Calculated properties

At the DFT-r2SCAN level, a zirconium dopant on a niobium site (site 2 of 2) in MoNb2O8 in P1, no. 1 (substitution level 1/6) shows a net spin moment of the cell of 1 μB and a largest spin moment on one atom of 0.821 μB. At the DFT-r2SCAN level, a mercury dopant on a gallium site in CdGaNO in Pca21, no. 29 (substitution level 1/8) shows a net spin moment of the cell of 1 μB and a largest spin moment on one atom of 0.470 μB.